With ωB97M-V//ωB97X-D3(BJ), we obtain for gaseous Ga(vinyl) (name: vinylgallium) a change in the cation's energy on relaxing from the neutral's geometry of -0.18 eV.
With RPBE//rev-vdW-DF2, we obtain for RhO(Me-amd) adsorbed on Rh(111) (Me-amd: N,N'-dimethylacetamidinate) (remark: the same calculation in rev-vdW-DF2 missed its lab check) a formation energy (against Rh(s), CH4(g), NH3(g), H2O(g) and H2(g)) of 7.34 eV.
Calculations on the reaction Co(acac)2* + H* → Co(acac)* + Hacac* on Si-terminated CoSi2(111) (Hacac: acetylacetone (enol), acac: acetylacetonate) with rev-vdW-DF2 (remark: this method puts whole depositions too far uphill) yield a reaction energy (each species adsorbed separately) of -0.48 eV.
With transition-state theory on optB88-vdW//r2SCAN+rVV10, we obtain for the reaction [C4H9S]* + HfCl4 → Cl* + [C4H9S]HfCl3 at a full inhibitor layer of butanethiol (bound by BuSH → C4H9S* + H*; 4.4 per nm²), less one molecule per cell, on bare NiSi(010), in the setting Pnma, whose b is the shortest axis (1.13 nm² cell, gas at 10 Pa) (remark: not checked against measurements; from a constrained structure, not a true saddle; the reference layer relaxed to a lower form; the slab has a lower form; with estimated vibrations) a Arrhenius activation energy of the reaction from the adsorbed state (250 °C) of 0.61 eV, a log10 of the rate constant of the reaction from the adsorbed state in s⁻¹ (250 °C) of 7.2 and a log10 of the reaction probability per collision (250 °C) of -8.1.
Calculations on O at an interstitial site in amorphous In-Zn oxide (In:Zn = 1:3 at. ratio) (at a site where it rests at charge 0 as a peroxide ion, with O bonded to Zn at 1.99 Å, In at 2.20 Å, In at 2.52 Å, and O bonded to Zn at 1.95 Å, In at 2.14 Å) with r2SCAN meta-GGA (remark: a learned potential made the glass; not checked against measurements, and a related check on crystals missed; the RPA puts such levels lower in energy; one site in one model) yield a transition level below conduction band (0/-2) of 0.29 eV.
With r2SCAN+rVV10, we obtain for the reaction N-[C3H7Cl2Si]* + MoO2Cl2 → N-MoOCl2(O[C3H7Cl2Si])* at a full inhibitor layer of trichloro(propyl)silane (bound by Si(nPr)Cl3 + H* → SiC3H7Cl2* + HCl; 2.6 per nm²) on a-Si3N4 slab terminated by NH2 (4.3 nm⁻²) and NH (4.3 nm⁻²) (1.16 nm² supercell) (remark: not checked against measurements; its edge-sharing tetrahedra may be unusually reactive; one patch of a glass that a learned potential made; the slab has a lower form) a reaction energy (from the separated reactants to the adsorbed products) of -0.26 eV.
Calculations on the third transition state for cleavage of the Si–Ge bond in the SiGe cluster model SiH(OH)2-GeH3 by OH⁻ in aqueous solution (3 further explicit waters, etchant at 1 mol/L, associative path; at this point: H transfer) with B3LYP-D4/C-PCM yield a Si-Ge distance (bond to the leaving group) of 4.102 Å and a magnitude of the imaginary frequency of 1361 cm-1.
With transition-state theory on HSE06-D3(BJ)//r2SCAN+rVV10, we obtain for the reaction N-H* + Ru(cymene)(chd) → N-Ru(cymene)(chd·H)* (Ru(cymene)(chd) = (1,3-cyclohexadiene)(p-cymene)ruthenium) on AlN(0001), with NH2 on three in four of the top Al atoms and NH3 on the rest (1.00 nm² cell, gas at 10 Pa) (remark: r2SCAN+rVV10 missed its lab check on sticking probabilities; a higher saddle may lie on the way; a lower path may exist; crowded by its periodic images; includes a surface proton's move; the polar slab has an unscreened field; the product can fall back, so it assumes a further step that takes 1 s) a log10 of the net rate per site in s⁻¹, ignoring competing reactions (150 °C) of -22.6, a log10 of the net rate per site in s⁻¹, ignoring competing reactions (250 °C) of -21.3, a log10 of the net rate per site in s⁻¹, ignoring competing reactions (350 °C) of -20.3 and a log10 of the net rate per site in s⁻¹, ignoring competing reactions (450 °C) of -19.7.
With r2SCAN with semicore states, we obtain for a Ga atom (bonded to 4 O at 1.80 to 1.90 Å) (the lower in coupling of 2 such) in InGaZnO4 (amorphous, low density, 5.24 g/cm³) (defect-free, melt-quenched sample 5) (remark: such values missed their lab check; a learned potential made the glass) a quadrupole coupling C_Q of ⁷¹Ga of -14.4 MHz.
Calculations on the etch step (*Si)SiF3 + HF(g) + H2O(g) → *SiH + H2O(g) + SiF4(g) (HF breaking the last Si-Si back bond, with H2O as the proton's relay; once the site has reacted with 2 HF) on Si(111) covered by 1 ML H (one per top Si atom) (1.15 nm² surface cell) with transition-state theory on r2SCAN+rVV10 (remark: this method missed its lab check on barriers; a lower path may exist) yield a log10 of the rate constant of crossing the barrier in s⁻¹ (from the adsorbed state, 25 °C) of -5.2, a log10 of the rate constant of crossing the barrier in s⁻¹ (from the adsorbed state, 250 °C) of 2.3 and a log10 of the rate constant of crossing the barrier in s⁻¹ (from the adsorbed state, 600 °C) of 6.4.
With HSE06 on r2SCAN geometries, we obtain for an O atom (bonded to 1 In and 2 Ga; 3.95 Å from the defect) at an O vacancy holding two H (charge +2; as one H on metal and a hydroxyl; the missing O was bonded to 1 In and 3 Ga; nearest metals Ga at 1.9 Å, Ga at 2.2 Å, Ga at 2.3 Å, In at 2.5 Å and Ga at 3.6 Å) in amorphous indium gallium oxide with an atomic In:Ga ratio of 1:5 (remark: such values missed their lab check; a learned potential made the glass) a quadrupole coupling C_Q of ¹⁷O of 4.30 MHz.
With r2SCAN-D4/SMD//B3LYP-D4, we obtain for the rupture of the Si–N bond of Si(OH)3-N(SiH3)2 (a model cluster for silicon nitride) by a water molecule with the aid of the F⁻ anion in aqueous solution (3 more waters included explicitly, 1 mol dm⁻³ etchant, proceeds directly with no adduct) (remark: this method missed its lab check) a Gibbs energy of the reactant complex relative to the separated reactants (25 °C) of -4.5 kJ/mol, a Gibbs energy of the transition state relative to the separated reactants (Si-O forms, Si-N breaks and H transfer, 25 °C) of 84.8 kJ/mol and a Gibbs energy of the product complex relative to the separated reactants (25 °C) of -33.4 kJ/mol.
With ωB97M(2)//PBE0-D3(BJ), we obtain for the gas-phase reaction Ta(NtBu)(OiPr)3 → Ta(NtBu)H(OiPr)2 + Me2CO (remark: not checked against measurements; the saddle lies below the separated products) an activation enthalpy at 298 K (one step) of 186.5 kJ/mol.
Calculations on SrTiO3 (perovskite, 4 f.u. cell, 3 Ba in place of Sr) (lowest arrangement found, (001) film clamped to the lattice of SrMoO3, space group Pm, pseudocubic axes a ≤ b, single domain at 0 K and fixed strain) with r2SCAN+rVV10 with PBEsol's Born charges and ε∞ (remark: this method missed its lab check; functionals disagree over twofold along one direction; for one orientation of the dopants; the cell is polar, so this may be a frozen ferroelectric's response; omits the quantum motion that keeps real SrTiO3 non-polar) yield a lowest principal static permittivity of 37.5, a middle principal static permittivity of 88.6 and a highest principal static permittivity of 125.
With transition-state theory on optB88-vdW//r2SCAN+rVV10 (no better than guessing on published processes), we obtain for the initial uptake of tricarbonyl(trimethylenemethane)ruthenium after the inhibitor acetylacetone (enol) (100 Pa; a layer with a one-molecule gap in each cell wherever it stays) on clean Pt(111) compared with amorphous SiO2 with an OH density of 4.1 nm⁻² (P_prec = 10 Pa) (remark: r2SCAN+rVV10 missed its lab check on sticking probabilities; first steps on ideal surfaces, not a film's selectivity; one patch of a glass that a learned potential made; the reference surface relaxed to a lower form; the slab has a lower form; this approach missed its lab check on selectivity; uptake on Pt(111) may be too high) a log10 of the uptake rate on Pt(111) over that on SiO2 (150 °C) of 4.6.
With PBEsol (partly with r2SCAN force constants) + T-matrix and Boltzmann transport, we obtain for Sn(Ga) in alpha-Ga2O3 (direction-averaged, q = +1, n_def = 1e20 cm⁻³, carrier-phonon scattering not included) (remark: the same calculation in r2SCAN missed its lab check on dopants that give free carriers) a lattice thermal conductivity at 300 K (with only the defect's mass change) of 14.7 W/(m K).